r²SCAN+D3(BJ) predicts that the NbGeAs(100) surface (P4/nmm, no. 129) (10.7 Å film) has a calculated bandgap of 0.00 eV.
MS2 gives Cu2HfSe2S (P21/m, no. 11) a calculated bandgap of 0.47 eV.